Computed values

## B₇NP₆ in I4̄m2, tetragonal, uniaxially strained by -1.2% along [001]
HSE06 results
unit-cell parameter a: 3.124 Å
c-axis lattice parameter: 30.39 Å
ρ_calc: 3.084 g/cm^3
average nearest-neighbor distance ⟨d_NN⟩: 1.892 Å
shortest bond length from P to its first coordination sphere: 1.923 Å
maximum first-shell bond length around phosphorus: 1.930 Å

## Sc2InAlN4 in P4mm, +0.75% biaxial strain in the (001) plane
HSE06 results
unit-cell parameter a: 3.186 Å
c-axis lattice parameter: 8.763 Å
ρ_calc: 5.372 g/cm^3
average nearest-neighbor distance ⟨d_NN⟩: 2.118 Å
shortest bond length from In to its first coordination sphere: 2.167 Å
maximum first-shell bond length around indium: 2.296 Å

## Rb₂SCl₆ in Fm3̄m, cubic
r²SCAN results
unit-cell parameter a: 9.951 Å
ρ_calc: 2.802 g/cm^3
average nearest-neighbor distance ⟨d_NN⟩: 2.598 Å
shortest bond length from Rb to its first coordination sphere: 3.522 Å
maximum first-shell bond length around rubidium: 3.522 Å

## CdSnSiO₅ in C2/c, monoclinic, P = 4 GPa
HSE06 results
unit-cell parameter a: 6.665 Å
lattice constant b: 8.662 Å
c-axis lattice parameter: 7.195 Å
ρ_calc: 5.936 g/cm^3
average nearest-neighbor distance ⟨d_NN⟩: 1.776 Å
shortest bond length from Si to its first coordination sphere: 1.629 Å

## Pb4Cd2S3Se3 in C2/m
r²SCAN results
unit-cell parameter a: 7.285 Å
lattice constant b: 12.54 Å
c-axis lattice parameter: 7.284 Å
ρ_calc: 7.410 g/cm^3
average nearest-neighbor distance ⟨d_NN⟩: 2.838 Å
lattice parameter β (conventional cell): 110.9 degrees

## tetragonal BaO2 in I4/mmm
r²SCAN results
unit-cell parameter a: 3.809 Å
ρ_calc: 5.651 g/cm^3
average nearest-neighbor distance ⟨d_NN⟩: 1.889 Å
shortest bond length from O to its first coordination sphere: 1.492 Å
maximum first-shell bond length around oxygen: 1.492 Å
measured: a = 3.816, c = 6.851 Å (C11, tetragonal), density 5.43 g/cm³ (tetragonal)

## LaBN₂ in R3̄m, rhombohedral, under biaxial strain of -2.25% in the (101̄0) plane
r²SCAN results
unit-cell parameter a: 3.969 Å
c-axis lattice parameter: 14.69 Å
ρ_calc: 4.520 g/cm^3
average nearest-neighbor distance ⟨d_NN⟩: 1.627 Å
shortest bond length from B to its first coordination sphere: 1.331 Å
maximum first-shell bond length around boron: 1.331 Å

## Pd₄Si in Cmmm, orthorhombic
r²SCAN results
unit-cell parameter a: 3.983 Å
lattice constant b: 9.826 Å
c-axis lattice parameter: 3.872 Å
ρ_calc: 9.944 g/cm^3
average nearest-neighbor distance ⟨d_NN⟩: 2.418 Å
measured: Pd4Si (amorphous): density 10.25 g/cm³